First-principles data

| crystal | symmetry | case | method | remark | result |
|---|---|---|---|---|---|
| ScIn$_6$AlN$_8$ | #12 | Pb$_\text{In}$ defect (site 2 of 3), sublattice concentration 1/12 | r2SCAN meta-GGA | - | lattice parameter a 21.33 angstrom; b 3.251 angstrom; lattice parameter c 5.630 angstrom; average bond length at the dopant site (6 nearest neighbors) 2.395 angstrom; volumetric strain based on volume per atom 1.866 % |
| Fe$_5$Co$_3$ | #229 | - | TM | - | net magnetic moment μ 2.31 μ_B/atom |
| Ti$_5$MoCu$_2$ | #139 | Va$_\text{Mo}^{0}$ defect, supercell size: 32 atoms | r2SCAN meta-GGA | - | density of electronic states g(E) within roughly 0.4 eV on either side of the Fermi level 1.313 states/eV per atom |
| perovskite rubidium copper trifluoride | #140 | (100) surface plane, 5.9 Å thick film | r2SCAN+SOC | - | E$_{vac}$ − E$_F$ 5.96 eV |
| Na2ThF6 (11-20) surface | P-31m, #162 | 5.6 Å thick | HSE12+SOC | doubtful: it includes the strain energy of another functional's geometry | surface energy 0.32 J m-2 |
| LiAuC$_2$ | #187 | (11$\bar{2}$0) surface plane, 13.1 Å thick film | HISS+SOC | - | calculated lowest direct bandgap 2.202 eV |
| Ta$_2$WMn | #225 | (110) surface plane, 4.4 Å thick film | GGA-PBEsol | - | density of electronic states g(E) within roughly 0.2 eV on either side of the Fermi level 1.260 states/eV per atom |
| Ta$_2$MoWN$_2$ | #99 | - | r2SCAN meta-GGA | - | density of electronic states g(E) within roughly 0.4 eV on either side of the Fermi level 0.225 states/eV per atom; mixing enthalpy with respect to P4/nmm TaMoN and P4/nmm TaWN -1.494 meV per atom |
| Au$_8$Ge | #139 | (110) surface plane, 12.3 Å thick film | DFT-LDA | - | E$_{vac}$ − E$_F$ 4.98 eV |
| PdNi$_2$ | #71 | - | GGA-PBEsol | - | net magnetic moment μ 0.57 μ_B/atom |
| GeSeTe | #11 | 2D form, 2 layers thick | r2SCAN meta-GGA | - | density of electronic states g(E) within roughly 0.2 eV on either side of the Fermi level 0.043 states/eV per atom |
| RaBe$_2$P$_2$ | #139 | (100) surface plane, 7.5 Å thick film | HISS | - | calculated lowest direct bandgap 1.125 eV |
| VMo$_2$CrN$_4$ | #187 | Ti$_\text{Mo}$ defect, sublattice concentration 1/8 | HSE06 hybrid DFT | - | density of electronic states g(E) within roughly 0.4 eV on either side of the Fermi level 0.328 states/eV per atom |
| MgCd$_2$ZnO$_4$ | #12 | - | MACE-MPA-0 (machine-learned potential) | without LO-TO splitting | ω$_{max}$(Γ) 468 cm⁻¹ |
| Mg$_2$Zn$_2$CdO$_5$ | #44 | - | GGA-PBEsol | doubtful | harmonic mean of the directional hole effective masses 0.673 m_e |
| Hf$_3$RhPd$_2$Al$_3$ | - | (10$\bar{1}$0)-oriented film, approximately 12 Å thick, indexed in the ordered unit cell, with Li on the outermost Pd sites | HISS | - | density of electronic states g(E) within roughly 0.2 eV on either side of the Fermi level 0.568 states/eV per atom |
| RaPtBr$_2$Cl$_4$ | #5 | - | HSE06 hybrid DFT | - | average nearest-neighbor distance for chlorine atoms 2.328 angstrom; average nearest-neighbor distance for bromine atoms 2.461 angstrom |
| LiLuC$_2$O$_6$ | #148 | Ti$_\text{Lu}$ defect, sublattice concentration 1/4 | LDA+U | - | M$_{tot}$ per cell 0.999 Bohr magnetons; highest spin moment of any atom 0.940 Bohr magnetons |
| Ag$_2$Te$_2$S | #12 | - | r2SCAN meta-GGA | - | B$_0$ 47 GPa |
| FeAlGe | #131 | Ni$_\text{Fe}$ defect, sublattice concentration 1/8 | r2SCAN meta-GGA | - | lattice parameter a 4.041 angstrom; lattice parameter c 5.319 angstrom; average bond length at the dopant site (10 nearest neighbors) 2.482 angstrom; volumetric strain based on volume per atom 0.444 % |
| MgSc$_2$Ru$_4$Al | #123 | Va$_\text{Ru}^{0}$ defect, supercell size: 32 atoms | MS1 | - | density of electronic states g(E) within roughly 0.4 eV on either side of the Fermi level 0.930 states/eV per atom |
| LaRhPd$_2$Al$_4$ | #166 | - | HSE06 hybrid DFT | - | density of electronic states g(E) within roughly 0.4 eV on either side of the Fermi level 0.385 states/eV per atom |
| InGa4P4As | Imm2 | Mg substituting for Ga (site 3 of 4), 1 in 12 | r2SCAN meta-GGA | - | lattice parameter a 3.968 angstrom; b 3.919 angstrom; lattice parameter c 28.31 angstrom; average bond length at the dopant site (4 nearest neighbors) 2.525 angstrom; volumetric strain based on volume per atom 1.077 % |
| Cu$_3$O$_2$F$_2$ | #14 | (010) surface plane, 12.0 Å thick film | MS-B86bl | - | highest spin moment of any atom 0.690 Bohr magnetons |
| Ta6WMo | I4/mmm | (100) surface, 4.6 Å film | r2SCAN+SOC | doubtful | density of electronic states g(E) within roughly 0.2 eV on either side of the Fermi level 1.445 states/eV per atom |
| CaMgGa$_2$ | #123 | Al$_\text{Ga}$ defect, sublattice concentration 1/16 | HSE12 | - | density of electronic states g(E) within roughly 0.4 eV on either side of the Fermi level 0.261 states/eV per atom |
| Y$_3$CoTe | #11 | (010) surface plane, 5.8 Å thick film | HISS+SOC | - | density of electronic states g(E) within roughly 0.2 eV on either side of the Fermi level 0.703 states/eV per atom |
| AgCu | #123 | (110) surface plane, 6.1 Å thick film | r2SCAN meta-GGA | doubtful | density of electronic states g(E) within roughly 0.2 eV on either side of the Fermi level 0.243 states/eV per atom |
| VGaO3 | P63/mmc | (10-10) surface, 5.5 Å film | PBEsol+DMFT | - | calculated bandgap energy 1.45 eV |
| Ga$_4$BAs$_4$Sb | #160 | - | r2SCAN meta-GGA | - | formation enthalpy -0.17 eV/atom |
| Pb6SSe4Te | Cm, monoclinic | - | DFT-LDA | doubtful: it includes the strain energy of another functional's geometry | formation enthalpy -0.56 eV/atom |
| Ba$_5$SrLu$_4$O$_{10}$Te$_2$ | #107 | - | r2SCAN meta-GGA | doubtful | harmonic mean of the directional hole effective masses 0.718 m_e |